First-principles data

mBJ predicts that K₂GeSi (P23, no. 195) has a computed E_g^dir − E_g (mBJ) of 0.00 eV.

r2SCAN predicts that Ni4SbAs3 (P-6m2) has a ρ of 8.11 g/cm³, a cohesive energy E_c of 3.97 eV per atom and a density of states at the Fermi level of 0.509 per eV per atom.

r2SCAN predicts that Ti2VCoZnSi (Pmmn) has a heat of formation of -0.4 eV per atom.

PBEsol+DMFT at 600 K with a fixed double counting gives NiCo₁₂ (R-3, no. 148) (double counting: fixed, bands: pbesol, kelvin: 600) a share of the density of states projected onto magnetic ions at the poorer gap edge in dynamical mean-field theory (0 if there is no gap or a wide band sets it) of 0.00 %.